Simulation summary

## lead(IV) chloride in I-42m, under an applied pressure of 4.5 GPa
HSE06+D3 results
lowest optical phonon at the zone centre (negative if imaginary): 72.74 cm⁻¹

## WGe5C6 in C222
r²SCAN results
lowest optical phonon at the zone centre (negative if imaginary): 141.8 cm⁻¹